Calculated properties

Task: estimate the RPBE//r²SCAN+rVV10 result for the reaction O-H* + BCl3 + pyridine → O-BCl2* + pyridine·HCl (first ligand exchange) on α-cristobalite SiO2(101) with 4.9 single silanols per nm² (1.63 nm² cell) (remark: r2SCAN+rVV10 missed its lab check on barriers; a higher saddle may lie on the way; the saddle covers only a later part of the step).
Answer: activation barrier (from the start of the path) 0.12 eV, transition-state energy (relative to the separated reactants) -0.92 eV and overall barrier (largest rise from any state to a later one, desorption included) 0.38 eV

Q: What does PBEsol at r²SCAN's lattice give for Li on Ga's site next to Mn on Ga's site in wurtzite GaN (space group P63mc) (charge -1, Cs symmetry)?
A: The mean distance from Li to 3 N neighbours (for the defect's Li) is 2.003 Å.

Q: What does GGA-PBEsol give for Co (space group P63/mmc) (in uniaxial strain normal to (10-10), lateral lattice held)?
A: The true tensile stress (at 1.2% tensile strain) is 4.73 GPa, the true tensile stress (at 3% tensile strain) is 11.0 GPa, the true tensile stress (at 6% tensile strain) is 19.5 GPa, the true tensile stress (at 9% tensile strain) is 26.1 GPa and the true tensile stress (at 12% tensile strain) is 30.8 GPa.

Q: What does CCSD(T)//ωB97X-D3(BJ) give for the reaction Mo(SiH3)F5(g) + e⁻ → MoF5(g) + SiH3⁻(g) (remark: not checked against measurements; some of this molecule's thresholds have a large triples correction)?
A: The thermochemical threshold energy at 0 K is -0.37 eV.

Task: estimate the DD-PBE0 result for oxygen vacancy in amorphous In–Sn–O (In:Sn = 9:1) (Fermi level at the conduction band edge, relative to ½O2) (remark: a learned potential made the glass; not checked against measurements).
Answer: standard deviation over sites of the formation energy (charge +2) 0.64 eV

Q: What does r²SCAN give for a pair of substitutional tungsten (replacing ruthenium) and interstitial nitrogen atoms in hexagonal Ru (space group No. 194) (3.63 Å pair in a 96-site cell, 2 host atoms common to both first shells, N–Ru coordination number 6) (remark: not checked against measurements; may not be converged with the k-mesh)?
A: The binding energy (positive if they attract) is 0.029 eV.

Q: What does DFT-LDA give for orthorhombic antipolar Hf0.5Zr0.5O2 (space group No. 61, Pbca) containing calcium on 6.25% of its cation sites and charge-balancing oxygen vacancies on 3.12% of its O sites (εxx = εyy = 0% referred to the polar phase's (111) plane, this phase's own lowest-energy orientation, one SQS realization, Hf15Zr15Ca2O62) (remark: not checked against measurements)?
A: The energy relative to the polar Pca21 film is -15.8 meV per formula unit.

Q: What does PBEsol on HSE06 geometries give for a zirconium-for-hafnium substitution complexed with an yttrium-for-hafnium substitution (Zr_{Hf}–Y_{Hf}) in polar orthorhombic HfO2 (space group No. 29) (charge 0, spin 1/2, about C1 symmetry, nucleus: Y with 7 O at 2.15 to 2.43 Å, part of the defect, 4.67 Å from the atom with the most spin) (remark: the electron may be partly the host's own; the isotropic part lacks core polarization)?
A: The isotropic ⁸⁹Y hyperfine coupling a is -1.15 MHz and the axial ⁸⁹Y hyperfine coupling b (A∥ = a + 2b) is -1.66 MHz.

Q: What does r²SCAN + T-matrix give for a magnesium interstitial (Mg_{i}) in AlN (charge state q = 0) (remark: not checked against measurements)?
A: The lowest resonant phonon-scattering frequency (sharp or broad, from the scattering phase shifts) is 4.3 THz.

Q: What does RPBE give for Mo on the Ru site at the coincidence interface between RuAl(110) and Ta-terminated TaN(0001) in the WC structure (1 solute per 1.51 nm², 6:10 surface unit cell match, twist angle 24.7°, TaN strain 1.6% and -0.5%) (remark: the same calculation in r2SCAN missed its lab check; an idealized interface, with no sites tried inside the TaN; the conductor would break within itself first)?
A: The Rice-Wang change in the work of separation per solute atom (negative if embrittling) (solute on the TaN fracture surface) is 0.31 eV.

Task: estimate the r²SCAN result for C on P's site at the In core of the 30° Shockley partial in InP (space group F-43m) (Burgers vector 1/6⟨112⟩, line along ⟨110⟩, glide plane (111), core structure: glide set, with its core atoms paired along the line, one defect per 16.7 Å of line) (remark: this method missed its lab check in Si; includes the potential of a charged line, which depends on the cell).
Answer: binding energy to the dislocation (positive if they attract, Fermi level 0.56 eV above the valence band) 0.70 eV and binding energy to the dislocation (positive if they attract, Fermi level 1.01 eV above the valence band) 0.04 eV

Q: What does r²SCAN+rVV10//rev-vdW-DF2 give for adsorbed CH3CHCHC(CH3)O on Al-terminated NiAl(100) (remark: the same calculation in rev-vdW-DF2 missed its lab check on binding energies)?
A: The harmonic free energy of adsorption at 10 Pa (200 °C) is -2.18 eV, the harmonic free energy of adsorption at 10 Pa (300 °C) is -1.88 eV and the harmonic free energy of adsorption at 10 Pa (400 °C) is -1.58 eV.

Q: What does harmonic transition-state theory on r²SCAN+rVV10//rev-vdW-DF2 give for the reaction Cu(dmap)2* → Cu(CH3N(CH3)CH2C(CH3)O)(dmap)* + H* on Al-terminated θ-CuAl2(001) (dmap: 1-dimethylamino-2-propoxide) (remark: the same calculation in rev-vdW-DF2 missed its lab check on barriers; a bond is so stretched that an adsorbate may be little more than its pieces; the barrier may be too low, as DFT didn't follow the whole path; the barrier may be far too high, as the path may not begin at the reactant's lowest pose)?
A: The log10 of the forward rate constant in s⁻¹ (200 °C) is -3.2, the log10 of the forward rate constant in s⁻¹ (300 °C) is -0.1 and the log10 of the forward rate constant in s⁻¹ (400 °C) is 2.0.

Task: estimate the HSE result for a sulfur-for-carbon substitution complexed with a boron-for-carbon substitution (S_{C}–B_{C}) in 4H-SiC (4H polytype, charge 0, spin 1/2, on the hexagonal site of C and the quasi-cubic site of C, about C1 symmetry, nucleus: Si with 4 C at 1.88 to 1.90 Å, 2.73 Å from the atom with the most spin) (remark: probably depends on the cell's size).
Answer: net spin on the atom (in its Voronoi cell) 0.059 electrons, net p spin on the atom (in its PAW sphere) 0.004 electrons and net d spin on the atom (in its PAW sphere) 0.013 electrons

Task: estimate the r²SCAN+rVV10//rev-vdW-DF2 result for AlCl2 adsorbed on the P-precovered (5.5 nm⁻²), Al/Co-terminated CoAl(110) surface (surface cell area 0.91 nm²) (remark: the same calculation in rev-vdW-DF2 missed its lab check on clean surfaces; the energy of spin polarization is rev-vdW-DF2's; the program warned about an electronic state; the slab's lower magnetic state isn't used).
Answer: formation energy (against Al(s), HCl(g) and H2(g)) -4.11 eV and change in adsorption energy from the clean surface (positive if weaker) 0.00 eV

Task: estimate the DD-r²SCAN result for substitutional sulfur complexed with substitutional carbon (S_{Si}–C_{Si}) in Si (global-minimum configuration found for each charge state).
Answer: lowest principal value of the elastic dipole (positive if it expands the crystal) (charge +1, Fermi level at the valence band top) -16.9 eV, middle principal value of the elastic dipole (positive if it expands the crystal) (charge +1, Fermi level at the valence band top) -16.9 eV and highest principal value of the elastic dipole (positive if it expands the crystal) (charge +1, Fermi level at the valence band top) 3.2 eV

Q: What does harmonic transition-state theory on rev-vdW-DF2 give for the reaction Ti(N(CH3)2)3* → Ti(N(CH3)2)2* + N(CH3)2* on Si/Ti-terminated C54-TiSi2(131) (axes a < b < c) (remark: this method missed its lab check on barriers)?
A: The log10 of the forward rate constant in s⁻¹ (200 °C) is 0.9, the log10 of the forward rate constant in s⁻¹ (300 °C) is 3.0, the log10 of the forward rate constant in s⁻¹ (400 °C) is 4.4 and the log10 of the backward rate constant in s⁻¹ (300 °C, per site at unit coverages) is -0.5.

Task: estimate the HSE result for Cu on Zn's site in MgZn3Se4 (space group P-43m) (an ordered alloy) (remark: this method missed its lab check on levels).
Answer: emission width at 300 K (electron capture at charge 0) 0.28 eV

Task: estimate the DD-PBE0 on HSE06 geometries result for a vacancy of O next to a vacancy of O in theta-Al2O3 (space group C2/m) (charge +1, spin 1/2, on the O site with 3 Al at a mean 1.83 Å and the O site with 3 Al at a mean 1.79 Å, about C1 symmetry, nucleus: Al with 5 O at 1.84 to 1.96 Å, 3.48 Å from the atom with the most spin) (remark: this charge is never the stable one).
Answer: quadrupole coupling eQVzz/h of ²⁷Al 8.64 MHz and net spin on the atom (in its Voronoi cell) 0.139 electrons

Q: What does LAK on r²SCAN geometries give for a Zn atom (bonded to 3 O; 3.40 Å from the defect) at an O vacancy holding two H (charge 0; as two H on metals; the missing O was bonded to 2 Ga and 1 Zn; nearest metals Zn at 1.7 Å, Ga at 1.9 Å, Ga at 2.1 Å, Ga at 3.1 Å and Zn at 3.3 Å) in amorphous phase of In-Ga-Zn-O with 1:2:1 cation stoichiometry (remark: such values missed their lab check; a learned potential made the glass)?
A: The quadrupole coupling C_Q of ⁶⁷Zn is 55.3 MHz.

Task: estimate the RPBE//rev-vdW-DF2 result for the SiH3SiH2SiH2–H bond-breaking step Si3H8* → SiH3SiH2SiH2* + H* on Si-terminated NiSi2(111) with 7.8 CO nm⁻² preadsorbed (surface cell area 1.15 nm²) (remark: the surface itself rearranges; the layer rearranges into a lower form than its reference; an adsorbed state may be short-lived; the layer has a lower arrangement that the search missed; counts from the reactant's rearranged layer; the top may be too high, as its layer is in a higher form than the reactant's; the layer is metastable; the reactant is unbound in this method, so this means little).
Answer: activation barrier from the adsorbed reactant 1.25 eV

Task: estimate the PBEsol ΔSCF on r²SCAN+rVV10 geometries result for a C atom (in C4H10AlO; bonded to 3 H and Al) of the adsorbed product of the step O-H* + AlMe2(OiPr) → O-AlMe(OiPr)* + CH4 on hydroxylated wurtzite ZnO(0001) surface with 5.6 OH per nm² in bridge sites (θ = 0.92 nm⁻²) (remark: not checked against measurements; the slab has an unscreened polarization field; the product may have lower forms).
Answer: core-level C 1s binding-energy shift (relative to C bonded to 3 H and Al in gaseous AlMe2(OiPr)) -2.85 eV

Task: estimate the PBEsol on HSE06 geometries result for an O vacancy (charge 0; 0.9 Å into the amorphous Al2O3 from the interface; nearest its centre are Al at 1.9 Å, Zr at 2.3 Å and O at 2.4 Å) in a stack of a-ZrO2/a-Al2O3 stack (remark: atoms' shifts narrowly missed their lab check; one small model of the interface; includes a wider rearrangement of the stack).
Answer: initial-state O 1s binding-energy shift caused by the defect (one atom 2.9 Å from the defect's centre) 0.63 eV, initial-state O 1s binding-energy shift caused by the defect (one atom 3.0 Å from the defect's centre) 0.22 eV, initial-state O 1s binding-energy shift caused by the defect (one atom 3.1 Å from the defect's centre) 0.24 eV, initial-state O 1s binding-energy shift caused by the defect (one atom 3.3 Å from the defect's centre) 0.38 eV, initial-state O 1s binding-energy shift caused by the defect (one atom 3.4 Å from the defect's centre, the 3rd highest in value of 3 sorts there) -0.21 eV and initial-state O 1s binding-energy shift caused by the defect (one atom 3.4 Å from the defect's centre, the 2nd highest in value of 3 sorts there) 0.19 eV

Q: What does HSE06 on r²SCAN geometries give for an In atom (neighbours O at 2.03 and 2.05 Å; H at 2.30 Å; nearest metal Zn at 3.17 Å; 2.3 Å from the defect) with the most spin in its sphere at an O vacancy holding one H (charge 0; as H on metal; the missing O was bonded to 1 In and 2 Zn; nearest metals Zn at 1.8 Å, Zn at 1.9 Å, In at 2.5 Å, Zn at 2.8 Å and In at 3.0 Å) in amorphous In-Ga-Zn oxide (In:Ga:Zn = 1:1:4) (remark: not checked against measurements; a learned potential made the glass; this method's Ga and In couplings were 30 to 70% too small in two measured radicals; the isotropic part lacks core polarization; this form is never the stable one in HSE06)?
A: The isotropic ¹¹⁵In hyperfine coupling is 6291 MHz, the principal ¹¹⁵In hyperfine value (smallest in size) is 6181 MHz, the principal ¹¹⁵In hyperfine value (middle in size) is 6201 MHz and the principal ¹¹⁵In hyperfine value (largest in size) is 6492 MHz.

Task: estimate the r²SCAN+rVV10 result for a gain peak (mostly the C-O stretch of O bonded to C and W; the higher in wavenumber of 2 such) in the infrared difference spectrum (after less before, reacting groups only, field normal to the surface, 20 cm-1 line width) of the step Ru(dmbd)(CO)3 → Ru(dmbd)(CO)2* + CO* (dmbd = 2,3-dimethylbutadiene) on adsorbate-free W(110) (cell area 1.1 nm²) (remark: such values missed their lab check in r2SCAN+rVV10; the product may have lower forms).
Answer: harmonic wavenumber 1446 cm-1

Task: estimate the ωB97M-V//ωB97X-D3(BJ) result for the gas-phase dissociation MoCl2(NCMe)2⁺ → MoCl(NCMe)2⁺ (rearranged) + Cl (NCMe: acetonitrile) (remark: not checked against measurements).
Answer: dissociation energy at 0 K 3.45 eV

Task: estimate the rev-vdW-DF2 result for an ordered monolayer of the sulfonic acid C12H26O3S (R-SO3H → RSO3* + H*, R = dodecyl, H* on a surface anion) on unmodified RuO2 (110) surface (remark: this kind of calculation missed its lab check; r2SCAN+rVV10's magnetism here may be an artefact; at one density or more, not every molecule is bonded to the surface; at one density or more, protons moved, so the layer isn't quite the equation's product; at one density or more, without spin, though the layer may be magnetic).
Answer: packing density with the lowest energy per molecule (out of 2.55, 3.4 and 5.1) 2.55 molecules/nm²

Q: What does GGA-PBEsol give for the band of the rock of CH3 bonded to Si (the highest in wavenumber of 3 such; one mode per cell) at the reacting site after the step SiMe3* → SiMe2* + Me* (earlier: SiMe3(NMe2) dissociates at its bond to NMe2) on bare Ir(111) (1.0 nm² cell) (remark: not checked against measurements; the product may have lower forms)?
A: The infrared intensity (per cell, field normal to the surface) is 26 km/mol.

Task: estimate the DD-PBE0 on HSE06 geometries result for a nitrogen-for-oxygen substitution complexed with a lanthanum-for-zirconium substitution (N_{O}–La_{Zr}) in baddeleyite (ZrO2) (charge +1, spin 1/2, on the O site with 3 Zr at a mean 2.09 Å, about C1 symmetry, nucleus: La with 6 O at 2.24 to 2.44 Å and 1 N at 2.94 Å, part of the defect, 2.94 Å from the atom with the most spin) (remark: the isotropic part lacks core polarization).
Answer: isotropic ¹³⁹La hyperfine coupling a -1.63 MHz and axial ¹³⁹La hyperfine coupling b (A∥ = a + 2b) 1.12 MHz

Q: What does HSE give for a Si atom (bonded to 1 N at 1.63 Å, 1 O at 1.66 Å and 2 Si at 2.36 Å; bonded to the added N; 1.2 Å into the Si from the interface) at a regular Si-Si bond with added N (charge 0; spin moment 1 μB; 1.2 Å into the Si from the interface) in a stack of SiO2/Si(001) structure after nitridation (remark: one small model of the interface)?
A: The intrinsic-atomic-orbital (IAO) charge of Si (ground state) is 0.96 e.

Task: estimate the optB86b-vdW on r²SCAN geometries result for a hafnium-for-molybdenum substitution (Hf_{Mo}) in hexagonal MoC (space group No. 187) (remark: not checked against measurements).
Answer: solution energy (against bulk Hf and bulk Mo) 0.52 eV

Task: estimate the PBEsol with a finer k-mesh on r²SCAN+rVV10 geometries result for a shorted capacitor of polar (Pca21) ZrO2 (001) between Mo(110) electrodes (8 cation planes thick, bcc Mo strained to fit the film, abrupt single-domain model, polarization counted from cubic fluorite, with 1 O added for each outermost cation at its top interface, polarized toward the top interface) (remark: the same calculation in HSE06 missed its lab check).
Answer: electron barrier (interface that the polarization points away from) 1.17 eV, electron barrier (interface that the polarization points toward) 1.19 eV, hole barrier (interface that the polarization points away from) 2.67 eV and hole barrier (interface that the polarization points toward) 2.65 eV